Computed values

Compound, Space group, Theory, Result, measured
Ni₂AuSi₄, "R3̄m, #166", DFT-r2SCAN, states at the Fermi level per eV per atom of its element (Ni 3d) 0.16; states at the Fermi level per eV per atom of its element (Au 5d) 0.089; states at the Fermi level per eV per atom of its element (Si 3p) 0.17, -
Ag₂MgInTe₄, "I4̄, #82", r2SCAN+rVV10, bulk modulus 44 GPa, -
Y₅TiP₆, "C2/m, #12", DFT-r2SCAN, colour CIELAB (L*) 69; colour CIELAB (a*) 1; colour CIELAB (b*) 1; colour CIELAB (C*) 1, -
NaCeON, R-3m, r2SCAN shifted to the HSE06 gap, refractive index at 589 nm (across c) 3.01; refractive index at 589 nm (along c) 2.76, -
SrCd11, I41/amd, DFT-r2SCAN, shear modulus 26.1 GPa; Young's modulus 67.7 GPa; Poisson ratio 0.29; density 7.94 g/cm³; hydrostatic bulk modulus 54.9 GPa; universal anisotropy index 0.13, "density 7.91 g/cm³ (BaCd11 type, X-ray density, X-ray powder diffraction)"
C8H11NO2S, P-1, r2SCAN + spin-orbit coupling, valence spin splitting 0.00 meV; valence spin splitting coefficient α 0.00 eV Å; conduction spin splitting 0.00 meV; conduction spin splitting coefficient α 0.00 eV Å, -
Ti₃NiIr₂Al₃, "P6̄2m, #189", DFT-r2SCAN, bulk modulus 184 GPa, -
BaAg2Zn3, P6/mmm, DFT-r2SCAN, nearest neighbours (Ag–Zn) 2.77 Å; nearest neighbours (Ba–Ag) 3.31 Å, -
Mn₂SiO₄ olivine, -, r2SCAN+U, net magnetic moment 0.0 μB per atom, -
TlCaPS4, P21/m, r2SCAN+rVV10, nearest neighbours (P–S) 2.03 Å; nearest neighbours (Ca–S) 2.83 Å; nearest neighbours (Tl–S) 3.20 Å, -
MgZr2Al2, P4/mbm, DFT-r2SCAN, wavelength (dip in reflectance) 570 nm; reflectance (dip in reflectance) 51 %, -
Y₅Ni₂Pd, "I4/mcm, #140", DFT-r2SCAN, resistivity times mean free path along worst axis 26.2 ×10⁻¹⁶ Ω m²; spin polarisation of current 18 %, -